{"formula": "C_O with added H near the a-HfO₂/a-InGaZn₄O₇ interface", "case": "0.2 Å into the a-HfO₂ from interface 1", "xc": "TASK", "remark": "one site in one model; one charge is only metastable; the glass itself may hold the carrier; the passivant doesn't stay bonded at the defect; includes a wider rearrangement of the stack; its depth differs with its charge; the same calculation in HSE06 missed its lab check", "Et − Ev (+1/0), a-InGaZn₄O₇ [eV]": 2.72}
{"formula": "O-deficient site (V_O) with 2 F added, close to the a-Al₂O₃/a-InGaZn₄O₇ interface", "case": "1.9 Å into the a-Al₂O₃ from interface 1", "xc": "HSE06", "remark": "one site in one model; the glass itself may hold the carrier; involves a charge at which the stack's own anions bond to each other; this method missed its lab check", "Et − Ev (+2/+1), a-InGaZn₄O₇ [eV]": 0.53}